crystal, space group, case, functional, remark, surface energy [J/m²]
wurtzite AlN, P63mc, "(10-10) surface, 10.8 Å film", LDA, doubtful: it includes the strain energy of another functional's geometry, 2.62
Mg4GaBi, R-3m, "(11-20) surface, 9.3 Å film", PBEsol, -, 0.63
(11-20)-oriented Cd2PI surface, P3m1, t_film = 6.5 Å, PET-MAD-S 1.6 (machine-learned potential), -, 0.31
(1 0 0)-oriented ZnNaSb surface, P4/nmm, t_film = 6.7 Å, PET-OMAD-S (machine-learned potential), -, 0.42
(11-20)-oriented Zn4AuY surface, P6/mmm, t_film = 4.4 Å, r2SCAN+rVV10, doubtful: it includes the strain energy of another functional's geometry, 1.29
(0001)-oriented GaInO3 surface, R-3, t_film = 14.1 Å, PET-OMAD-S (machine-learned potential), -, 1.16
(10-10)-oriented WHfN2 surface, P-3m1, t_film = 7.6 Å, PBE, doubtful: it includes the strain energy of another functional's geometry, 0.80
(11-20)-oriented IrRu surface, P-6m2, t_film = 6.8 Å, PET-OMAD-S (machine-learned potential), -, 3.49
(1 0 0)-oriented MgSiO3 surface, C2/m, t_film = 15.5 Å, LDA, doubtful: it includes the strain energy of another functional's geometry, 1.66
Ba3Al2Si2, Immm, "(010) surface, 7.7 Å film", PBE, -, 0.73
(1 1 0)-oriented ordered W0.5Mo0.5Si2 surface, P4/mmm, t_film = 9.0 Å, PBE, doubtful: it includes the strain energy of another functional's geometry, 2.22
(11-20)-oriented AlB2P2As surface, P3m1, t_film = 6.7 Å, PBEsol, -, 0.84